Computed values

C₄H₁₆Cl₄FeN₂ (space group P2₁/c), at a pressure of 0.5 GPa; PBEsol+DMFT; largest persistent d-electron local moment in the paramagnet 3.854 Bohr magnetons; maximum short-time (τ = 0) d-shell moment 3.874 Bohr magnetons
Ge4 Ni1 Zr1 (space group P4/mmm), biaxially strained by -2% in the (001) plane; PBEsol+DMFT; largest persistent d-electron local moment in the paramagnet 0.014 Bohr magnetons; maximum short-time (τ = 0) d-shell moment 0.977 Bohr magnetons; mass enhancement m*/m 1.029
Co7 Mn1 (space group P6̄m2); PBEsol+DMFT; largest persistent d-electron local moment in the paramagnet 1.503 Bohr magnetons; maximum short-time (τ = 0) d-shell moment 2.515 Bohr magnetons; mass enhancement m*/m 1.973
Co2 Fe1 Ni3 (space group P4/mmm); PBEsol+DMFT; largest persistent d-electron local moment in the paramagnet 2.102 Bohr magnetons; maximum short-time (τ = 0) d-shell moment 2.531 Bohr magnetons
Co2 F6 Pb1 (space group P3̄1m); PBEsol+DMFT; largest persistent d-electron local moment in the paramagnet 2.927 Bohr magnetons; maximum short-time (τ = 0) d-shell moment 2.939 Bohr magnetons
La2 Mn1 Ni3 Si4 (space group P4̄m2); PBEsol+DMFT; largest persistent d-electron local moment in the paramagnet 2.689 Bohr magnetons; maximum short-time (τ = 0) d-shell moment 3.092 Bohr magnetons
W6NiGa (space group Pm-3); PBEsol+DMFT; largest persistent d-electron local moment in the paramagnet 0.095 Bohr magnetons; maximum short-time (τ = 0) d-shell moment 1.099 Bohr magnetons; mass enhancement m*/m 1.096
Fe5Co2Ni5 (space group C2/m), +3.38% shear strain between [010] and [001]; PBEsol+DMFT; largest persistent d-electron local moment in the paramagnet 2.253 Bohr magnetons; maximum short-time (τ = 0) d-shell moment 2.594 Bohr magnetons
Sn1 Ti5 (space group Cmmm); PBEsol+DMFT; largest persistent d-electron local moment in the paramagnet 0.467 Bohr magnetons; maximum short-time (τ = 0) d-shell moment 1.716 Bohr magnetons; mass enhancement m*/m 1.299
Mn1 O6 Sr2 W1 (space group P2₁/c), +2.4% biaxial (100) strain at constant perpendicular cell length; PBEsol+DMFT (remark: not the ground state); largest persistent d-electron local moment in the paramagnet 4.826 Bohr magnetons; maximum short-time (τ = 0) d-shell moment 4.844 Bohr magnetons
Ga1 H6 In1 Mn1 (space group P312); PBEsol+DMFT; largest persistent d-electron local moment in the paramagnet 1.078 Bohr magnetons; maximum short-time (τ = 0) d-shell moment 1.905 Bohr magnetons; mass enhancement m*/m 2.544
Au5 Mn1 (space group Pmmn), biaxially strained by +2.4% in the (100) plane; PBEsol+DMFT; largest persistent d-electron local moment in the paramagnet 3.903 Bohr magnetons; maximum short-time (τ = 0) d-shell moment 3.982 Bohr magnetons
CoNi12Ag3 (space group P4/mmm); PBEsol+DMFT; largest persistent d-electron local moment in the paramagnet 1.349 Bohr magnetons; maximum short-time (τ = 0) d-shell moment 1.758 Bohr magnetons; mass enhancement m*/m 2.741
Co2Pd6Ni (space group Fmmm), +1.5% biaxial strain in the (001) plane; PBEsol+DMFT; largest persistent d-electron local moment in the paramagnet 1.901 Bohr magnetons; maximum short-time (τ = 0) d-shell moment 2.008 Bohr magnetons
Fe1 In1 Y1 (space group C2/m), at a pressure of 8 GPa; PBEsol+DMFT; largest persistent d-electron local moment in the paramagnet 0.571 Bohr magnetons; maximum short-time (τ = 0) d-shell moment 1.831 Bohr magnetons; mass enhancement m*/m 1.684
Ba4 Ni1 O8 Ta1 (space group Cmmm); PBEsol+DMFT; largest persistent d-electron local moment in the paramagnet 1.051 Bohr magnetons; maximum short-time (τ = 0) d-shell moment 1.391 Bohr magnetons
Pt4 Si5 V1 (space group P3m1), biaxially strained by +0.8% in the (0001) plane; PBEsol+DMFT; largest persistent d-electron local moment in the paramagnet 0.436 Bohr magnetons; maximum short-time (τ = 0) d-shell moment 1.950 Bohr magnetons; mass enhancement m*/m 1.190
SrNbPO2 (space group P4/mmm); PBEsol+DMFT; largest persistent d-electron local moment in the paramagnet 0.053 Bohr magnetons; maximum short-time (τ = 0) d-shell moment 1.489 Bohr magnetons
Al3 Co3 Ni2 Ti2 (space group P4mm); PBEsol+DMFT; largest persistent d-electron local moment in the paramagnet 0.315 Bohr magnetons; maximum short-time (τ = 0) d-shell moment 1.629 Bohr magnetons; mass enhancement m*/m 1.375
BaSrFe2O6 (space group P4/mmm); PBEsol+DMFT; largest persistent d-electron local moment in the paramagnet 3.762 Bohr magnetons; maximum short-time (τ = 0) d-shell moment 3.923 Bohr magnetons
Ge1 Ni2 Pt1 Sc4 (space group R3̄m); PBEsol+DMFT; largest persistent d-electron local moment in the paramagnet 0.100 Bohr magnetons; maximum short-time (τ = 0) d-shell moment 1.005 Bohr magnetons; mass enhancement m*/m 1.141
TiAgGa (space group P63/mmc); PBEsol+DMFT; largest persistent d-electron local moment in the paramagnet 0.435 Bohr magnetons; maximum short-time (τ = 0) d-shell moment 1.716 Bohr magnetons; mass enhancement m*/m 1.358
NbSn2S2Se4 (space group P3m1); PBEsol+DMFT; largest persistent d-electron local moment in the paramagnet 0.347 Bohr magnetons; maximum short-time (τ = 0) d-shell moment 1.705 Bohr magnetons; mass enhancement m*/m 1.167
Mn2 Ni3 Pt3 (space group P1); PBEsol+DMFT; largest persistent d-electron local moment in the paramagnet 3.418 Bohr magnetons; maximum short-time (τ = 0) d-shell moment 3.611 Bohr magnetons
Fe1 Ni6 Sn1 (space group P4/mmm); PBEsol+DMFT; largest persistent d-electron local moment in the paramagnet 2.596 Bohr magnetons; maximum short-time (τ = 0) d-shell moment 2.797 Bohr magnetons
As2 Fe1 Hf4 Zr2 (space group Amm2); PBEsol+DMFT; largest persistent d-electron local moment in the paramagnet 0.301 Bohr magnetons; maximum short-time (τ = 0) d-shell moment 1.766 Bohr magnetons; mass enhancement m*/m 1.093
Sc2RuNi (space group Fm-3m); PBEsol+DMFT; largest persistent d-electron local moment in the paramagnet 0.086 Bohr magnetons; maximum short-time (τ = 0) d-shell moment 1.415 Bohr magnetons; mass enhancement m*/m 1.212
hexagonal FeGe (space group P6/mmm); PBEsol+DMFT; largest persistent d-electron local moment in the paramagnet 1.044 Bohr magnetons; maximum short-time (τ = 0) d-shell moment 1.928 Bohr magnetons; mass enhancement m*/m 2.619
Co2 Ni3 Zn2 (space group R3m); PBEsol+DMFT; largest persistent d-electron local moment in the paramagnet 1.087 Bohr magnetons; maximum short-time (τ = 0) d-shell moment 1.711 Bohr magnetons; mass enhancement m*/m 2.330
Al5 Co1 Ni4 (space group P4/mmm); PBEsol+DMFT; largest persistent d-electron local moment in the paramagnet 0.214 Bohr magnetons; maximum short-time (τ = 0) d-shell moment 1.313 Bohr magnetons; mass enhancement m*/m 1.226
Co1 In5 Y1 (space group P4/mmm); PBEsol+DMFT; largest persistent d-electron local moment in the paramagnet 0.133 Bohr magnetons; maximum short-time (τ = 0) d-shell moment 1.384 Bohr magnetons; mass enhancement m*/m 1.172
ilmenite-type ZnTiO₃, biaxially strained by +2% in the (0001) plane; PBEsol+DMFT; largest persistent d-electron local moment in the paramagnet 0.000 Bohr magnetons; maximum short-time (τ = 0) d-shell moment 1.165 Bohr magnetons